Within HSE, Ge on Si's site next to Ge on Si's site in alpha-quartz SiO2 [P3221] (charge -1, spin 1/2, about C1 symmetry, nucleus: O with 1 Si at 1.60 Å and 1 Ge at 1.75 Å, 3.31 Å from the atom with the most spin) (remark: this charge is never the stable one) is found to have a net p spin on the atom (in its PAW sphere) of 0.007 electrons.